- CaMg2Te3 (space group Immm): HSEsol calculated smallest direct gap 2.377 eV